Calculated properties

* SnCdPb₃Te₅ (Cm, #8), (010) facet, 6.7 Å slab: HISS E_vac − E_CBM 4.20 eV
* PtSn₃S₈ (R3̄m, #166), 2D sheet, layer number N = 1: TM E_vac − E_CBM 4.84 eV
* SbS₂, selenium substitutional on sulfur (next to 1 Sb) in a sheet, substitution level 1/20: DFT (PBEsol) E_vac − E_CBM 3.53 eV
* PbMgS₂ (R3̄m, #166), (112̄0) facet, 7.8 Å slab: DFT (PBEsol) E_vac − E_CBM 3.26 eV
* Ca2SiS4 (Fddd), (010) surface, 11.9 Å film: BLYP E_vac − E_CBM 2.80 eV
* YBaNO (Pca2₁, #29), (100) facet, 10.7 Å slab: DFT (r2SCAN) E_vac − E_CBM 1.24 eV
* AlSCl, neutral missing aluminum atom in a sheet, supercell size: 36 atoms: DFT (LDA) (remark: doubtful) E_vac − E_CBM 7.18 eV
* Al2O3 (P21/c), (010) surface, 6.0 Å film: rVV10 E_vac − E_CBM 3.92 eV; vs lab value: Al2O3 (amorphous): electron affinity = 3 eV
* Hf₂N₂Se (Immm, #71), (100) facet, 12.4 Å slab: DFT (r2SCAN) E_vac − E_CBM 3.14 eV
* LuLi₂KSb₂ (P3̄m1, #164), (112̄0) facet, 11.5 Å slab: DFT (LDA) E_vac − E_CBM 3.14 eV
* Sn₂ZnBeAs₄ (I4̄, #82), (100) facet, 14.3 Å slab: vdW-DF3-opt2 E_vac − E_CBM 4.13 eV
* ZnNi₄O₅ (C2/m, #12), (100) facet, 12.8 Å slab: hybrid DFT (HSE06) (remark: not the ground state; doubtful) E_vac − E_CBM 5.22 eV
* PbCs₂Br₄ (C2/m, #12), (100) facet, 12.5 Å slab: hybrid DFT (HSE06) E_vac − E_CBM 2.10 eV
* CsIBr₂ (R3̄m, #166), (112̄0) facet, 9.6 Å slab: DFT (PBEsol) E_vac − E_CBM 4.03 eV
* K₂RbH₂F (I4/mmm, #139), (110) facet, 11.2 Å slab: MS0 E_vac − E_CBM 0.48 eV
* Cu2HgGeS3Te (Cm), (010) surface, 4.0 Å film: DFT (r2SCAN) E_vac − E_CBM 4.32 eV